Computed values

Crystal; Space group; Functional; Net magnetic moment [μB per atom]
FeYSi; P4/nmm; revTPSS; 0.00
NbEuLaSrO6; P-1; DFT-r2SCAN; 0.00
Ruddlesden-Popper Ba2ZrO4; I4/mmm; DFT-r2SCAN; 0.00
SnLiBr3; R3c; DFT-r2SCAN; 0.00